First-principles data

| Formula | Symmetry | Case | experiment | Theory | Calculated bandgap [eV] |
|---|---|---|---|---|---|
| CdPb₃Se₄ | Amm2, No. 38 | pressure: 2 GPa | - | M08-SO | 2.58 |
| A15 Nb₃Te | - | - | band gap = 0 eV (A15, a metal, no gap) | PBEsol+DMFT | 0.00 |